## ordered ZnSe$_{0.5}$S$_{0.5}$ (P$\bar{4}$m2)
r²SCAN results
Δa/a$_0$ in percent at a ΔV/V$_0$ of 1%: 0.34
Δc/c$_0$ in percent at a ΔV/V$_0$ of 1%: 0.33

## Mn$_4$OF$_6$ (P6$_3$mc)
r²SCAN+U results
upper limit of the energy barrier to polarisation reversal: 192 meV per atom
upper limit on the depth of the polar energy well: 192 meV per atom
upper limit on the intrinsic ferroelectric switching field E$_{sw}$: 433 MV/cm
nonpolar reference energy per atom above the polar state: 192 meV per atom